| compound | space group | theory | result |
|---|---|---|---|
| Bi₄PoTe₄Se | C2/m, monoclinic | rev-vdW-DF2 | density 7.91 g/cm³; energy above competing phases 21 meV/atom; states at Fermi level 0.00 per eV per atom |
| Bi₂₀Ag₉CrNa₁₀Cs₄₀ | P1̄, triclinic | r2SCAN | density 4.69 g/cm³; energy above competing phases 17 meV/atom; cohesive energy 1.87 eV/atom |